DFT results

Q: What does RPBE//r2SCAN+rVV10 give for the reaction HfCpCl3 → Hf(C5H5)Cl2* + Cl* (HfCpCl3 = trichloro(cyclopentadienyl)hafnium) on Cu (111), bare (0.88 nm² of surface per supercell) (remark: r2SCAN+rVV10 missed its lab check on barriers)?
A: The transition-state energy relative to the adsorbed state is 0.11 eV and the transition-state energy relative to the separated reactants is 1.28 eV.

Task: estimate the LAK on r2SCAN geometries result for the 24 Ga atoms in amorphous InGaZnO4 (defect-free, quenched sample 3) (remark: such values missed their lab check; a learned potential made the glass).
Answer: mean absolute ⁷¹Ga quadrupolar coupling constant C_Q over all sites 16.4 MHz, average absolute ⁷¹Ga NQCC (C_Q) across the 20 sites bonded to 4 O atoms 16.5 MHz and average absolute ⁷¹Ga NQCC (C_Q) across the 4 sites bonded to 5 O atoms 15.8 MHz

Q: What does PBE0-D3(BJ)//ωB97X-D3(BJ) give for the gas-phase dissociative electron attachment e⁻ + SiH(NiPr2) → SiH + NiPr2⁻ (remark: not checked against measurements)?
A: The reaction threshold energy from thermochemistry at 0 K is 3.26 eV.

Task: estimate the r2SCAN result for interstitial N at the metastable form of the coincidence interface of C54 TiSi2(001) with N-terminated wurtzite AlN(000-1) (most stable site, one solute atom per 0.79 nm², matched at 4:9 surface cells, rotated by 0.1°, AlN strained by 2.5% and 1.9%, with a the shortest axis and c the longest) (remark: an idealized interface, with no sites tried inside the AlN; the clean interface may be only metastable).
Answer: minimum N-Si distance from the solute 1.78 Å, minimum N-Ti distance from the solute 2.00 Å, net Bader charge of the N solute -1.85 e and volume of the Voronoi polyhedron around the N solute 11.0 Å^3